DFT results

At the r²SCAN+rVV10 level, the (011) facet of triclinic CuC5N2H5I in P-1 (terminated by H over H and H) shows an outer atoms move out from slab middle (H) of -0.08 Å.

According to r²SCAN+rVV10, the (102) facet of orthorhombic InS3Sb in Pnma (terminated by S over InSbS) has an outer atoms move out from slab middle (S) of -0.08 Å.

According to r2SCAN, the (010) facet of double perovskite InIrO6Sr2 (terminated by O over O and SrO) has an outer atoms move out from slab middle (O) of -0.23 Å.

At the r²SCAN+rVV10 level, the (100) surface of WO(SO4)2 in P21/c (ending in O over O) shows an outer atoms move out from slab middle (O) of 0.00 Å.

According to r²SCAN+rVV10, the (001) facet of monoclinic C12H8Ca2O6 in P21/c (terminated by H2O (out of C2H2O) over CaC2H, C, 2 C (out of C2H2O) and CO2) has an outer atoms move out from slab middle (O) of -0.04 Å and an outer atoms move out from slab middle (H) of 0.00 Å.

According to r2SCAN, the (110) facet of half-Heusler NiSbZn (terminated by NiSbZn over NiSbZn) has an outer atoms move out from slab middle (Ni) of -0.15 Å, an outer atoms move out from slab middle (Zn) of -0.20 Å and an outer atoms move out from slab middle (Sb) of 0.15 Å.

According to r2SCAN, the (110) facet of orthorhombic AlY in Cmcm (terminated by Y over Al) has an outer atoms move out from slab middle (Y) of -0.40 Å.

According to r2SCAN, the (01-15) facet of rhombohedral Ba2CaO8V2 in R-3m (terminated by O over 2 O, O and Ba2CaV2) has an outer atoms move out from slab middle (O) of 0.19 Å.

At the r2SCAN level, the (10-11) facet of rhombohedral Ag4CaSb2 in R-3m (terminated by half a plane of Ca over Ag) shows an outer atoms move out from slab middle (Ca) of -0.35 Å.

According to r²SCAN+rVV10, the (10-11) facet of hexagonal PTeY2 in P63/mmc (terminated by half a plane of P over Te) has an outer atoms move out from slab middle (P) of -0.14 Å.

At the r²SCAN+rVV10 level, the (110) facet of NaCl-type LaSb (terminated by half a plane of LaSb over LaSb) shows an outer atoms move out from slab middle (La) of -0.23 Å and an outer atoms move out from slab middle (Sb) of -0.05 Å.

At the r2SCAN level, the (010) facet of orthorhombic CS2Sc3 in Immm (terminated by CS2Sc3 over CS2Sc3) shows an outer atoms move out from slab middle (C) of -0.20 Å and an outer atoms move out from slab middle (S) of 0.17 Å.

According to r2SCAN, the (010) facet of orthorhombic Cl5O2U2 in Cmmm (terminated by half a plane of Cl over 2 Cl) has an outer atoms move out from slab middle (Cl) of 0.00 Å.

According to r2SCAN, the (11-22) surface of SrAgGa in P-6m2 (ending in half a plane of SrAgGa over SrAgGa) has an outer atoms move out from slab middle (Ga) of -0.72 Å, an outer atoms move out from slab middle (Ag) of -0.56 Å and an outer atoms move out from slab middle (Sr) of 0.07 Å.

At the r2SCAN level, the (10-11) facet of trigonal Ba2BrH3 in P-3m1 (terminated by half a plane of H over H and Ba) shows an outer atoms move out from slab middle (H) of -0.58 Å.

According to r2SCAN, the (101) facet of anti-K2NiF4-type As2Ca4O (terminated by half a plane of CaO over Ca) has an outer atoms move out from slab middle (Ca) of 0.00 Å and an outer atoms move out from slab middle (O) of -0.12 Å.